First-principles data

RPBE ΔSCF on r²SCAN+rVV10 geometries gives a surface Pt atom (bonded to H and 9 Pt; 0.2 Å above the adsorbate-free surface's top heavy atom) beside reacted HCl (split into Cl (on Pt) and H (on Pt)) on clean Pt(111) (coverage 0.94 × 10¹⁴ cm⁻²) (remark: other products may be lower) a BE(Pt 4f7/2) relative to the Fermi edge with single-line experimental calibration of 71.57 eV and a platinum 4f7/2 core-electron binding energy shift (ΔCEBE) from the same level in the substrate of 0.51 eV.